Computed values

When Ag1 Rh2 Sc1 (P4/mmm) is calculated with BEEF-vdW, the Debye temperature ΘD from the average sound velocity is 322.4 K.
We ran DFT (PBEsol) on Ag1 Ba1 Bi1 Se3 (P21/m) and found that its Debye temperature ΘD from the average sound velocity is 192.8 K.
We ran DFT (PBEsol) on N1 S3 Sc4 (Cmmm) and found that its Debye temperature ΘD from the average sound velocity is 609.2 K.
When Cs2Li2SeTe (P4mm) is calculated with DFT (PBEsol), the Debye temperature ΘD from the average sound velocity is 168.1 K.
We ran DFT (PBEsol) on Hf2 Pb3 Zr1 (Cmmm) and found that its Debye temperature ΘD from the average sound velocity is 189.5 K.
We ran DFT (PBEsol) on Be2 Hg1 Te4 Zn1 (P3m1) and found that its Debye temperature ΘD from the average sound velocity is 220.4 K.
We ran DFT (PBEsol) on ordered NiGe0.5Si0.5 (Pmn21) and found that its Debye temperature ΘD from the average sound velocity is 456.8 K.
When Al1 Ga1 K2 Te4 (I-42m) is calculated with BEEF-vdW, the Debye temperature ΘD from the average sound velocity is 170.8 K.
When Ge1 Pt1 Ti1 (P-6m2) is calculated with DFT (PBEsol), the Debye temperature ΘD from the average sound velocity is 334.5 K.
When In2Al3Sb5 (Imm2) is calculated with PET-MAD-S 1.6 (machine-learned potential), the Debye temperature ΘD from the average sound velocity is 231.0 K.
When Ga2AlP2As (I-4m2) is calculated with WC, the Debye temperature ΘD from the average sound velocity is 408.9 K.
We ran DFT (PBEsol) on Y2AgC (R-3m) and found that its Debye temperature ΘD from the average sound velocity is 294.2 K.
We ran DFT (PBEsol) on Cs1 S2 Sc1 (R-3m) and found that its Debye temperature ΘD from the average sound velocity is 315.3 K.
We ran PET-OMAD-S (machine-learned potential) on In2SnTe2S3 (P1) and found that its Debye temperature ΘD from the average sound velocity is 127.1 K.
When Ag1 Ga1 Mg2 Se4 (I-42m) is calculated with DFT (PBEsol), the Debye temperature ΘD from the average sound velocity is 217.7 K.
When In2 O2 Se2 Zn1 (C2) is calculated with DFT (PBEsol), the Debye temperature ΘD from the average sound velocity is 207.2 K.
We ran SG4 on CaMg5P4 (P-3m1) and found that its Debye temperature ΘD from the average sound velocity is 480.6 K.
We ran DFT (PBEsol) on Ga1 Ni2 V1 (P4/mmm) and found that its Debye temperature ΘD from the average sound velocity is 444.7 K.
When Cs1 Na2 O6 Rb1 Ti2 (Amm2) is calculated with MACE-MPA-0 (machine-learned potential), the Debye temperature ΘD from the average sound velocity is 266.9 K.
We ran PET-OMAD-S (machine-learned potential) on magnesium sulphate (Pmn21) and found that its Debye temperature ΘD from the average sound velocity is 576.2 K.
When Al1 O6 Sr2 V1 (Fm-3m) is calculated with HSE06 hybrid DFT, the Debye temperature ΘD from the average sound velocity is 719.6 K.
When KNa2AuSe2 (Pnnm) is calculated with N12, the Debye temperature ΘD from the average sound velocity is 160.6 K.
We ran DFT-LDA on Hg1 I4 Li2 (P-42m) and found that its Debye temperature ΘD from the average sound velocity is 113.4 K.
When Ni4AgIn (Cmmm) is calculated with HSE06 hybrid DFT, the Debye temperature ΘD from the average sound velocity is 320.7 K.
We ran HSE06 hybrid DFT on In3GaAs2Sb2 (C2/m) and found that its Debye temperature ΘD from the average sound velocity is 214.8 K.
We ran DFT (PBEsol) on Ca1 Ge1 O7 Si1 Zr1 (P1) and found that its Debye temperature ΘD from the average sound velocity is 537.0 K.
When Cd5 Pt1 (Cmmm) is calculated with r2SCAN meta-GGA, the Debye temperature ΘD from the average sound velocity is 176.1 K.
When Ge1 Mg1 Na2 Te4 (I-4) is calculated with r2SCAN meta-GGA (remark: doubtful: it relaxed to a cell whose proportions differ from the given one's by over 8%), the Debye temperature ΘD from the average sound velocity is 113.0 K.
We ran PET-OMat-S (machine-learned potential) on Sc3 Ti3 W2 Zn4 (I4/mmm) and found that its Debye temperature ΘD from the average sound velocity is 285.0 K.
We ran DFT (PBEsol) on Cs1 K1 O6 Ta2 (Fm-3m) and found that its Debye temperature ΘD from the average sound velocity is 562.0 K.
We ran DFT (PBEsol) on Al3 As2 In2 Sb3 (R3m) and found that its Debye temperature ΘD from the average sound velocity is 262.6 K.
We ran HSE12s on BaMgAg2V2O8 (P-3) and found that its Debye temperature ΘD from the average sound velocity is 369.0 K.